Sr₃Zr₂O₇ (I4/mmm, no. 139) was studied in DFT-r2SCAN, where its calculated density equals 5.16 g/cc, its signed distance to the hull of all other phases (positive above) equals 37 meV/atom and its cohesive energy of the solid equals 6.51 eV per atom.

BaPt4 (R-3m) was studied in DFT-r2SCAN, where its calculated density equals 15.42 g/cc, its signed distance to the hull of all other phases (positive above) equals 1 meV/atom, its cohesive energy of the solid equals 5.58 eV per atom and its total DOS at the Fermi energy equals 0.53 per eV per atom.